Simulation summary

Q: What does DFT-r2SCAN give for HfOBr2 (Immm)?
A: The formation energy per atom is -2.27 eV/atom.

Q: What does DFT-r2SCAN give for AlBO3 (P6322)?
A: The formation energy per atom is -2.86 eV/atom.

Task: estimate the DFT-r2SCAN result for Hf2Zr6C3 (R-3m).
Answer: formation energy per atom -0.59 eV/atom

Q: What does DFT-r2SCAN give for GeSiO4 (P2/c)?
A: The formation energy per atom is -2.30 eV/atom.